Computed values

first-order quasi-harmonic phonons in HSE06 (with r2SCAN's k-mesh correction) gives Y$_{2}$HfO$_{5}$ (Cmcm) a mean atomic volume at room temperature from the HSE06 hybrid functional with lattice vibrations included of 15.55 Å3/atom and a fraction of the positive contribution to thermal expansion canceled by modes with negative Grüneisen parameters at room temperature (HSE06) of 9 %.